NbN [P-6m2], dissolved Ag, rich limits set by the pure elements or spontaneous vacancies, ignoring other compounds by optB86b-vdW on r2SCAN geometries (remark: the same calculation in r2SCAN missed its lab check; this route is in doubt) => activation energy for N-vacancy-mediated diffusion at equilibrium under Nb-rich conditions, referenced to the most stable site 7.83 eV, Q (V_N mechanism, equilibrium, N-rich, from the most stable site) 15.84 eV
hexagonal TaN [P-6m2], solute Pd atoms, Δμi ≤ 0 and vacancy E_f ≥ 0 as the only bounds on the rich limits, no limits from other compounds by r²SCAN (remark: this method missed its lab check; this route is in doubt) => activation energy for N-vacancy-mediated diffusion at equilibrium under Ta-rich conditions, referenced to the most stable site 9.13 eV, Q (V_N mechanism, equilibrium, N-rich, from the most stable site) 17.09 eV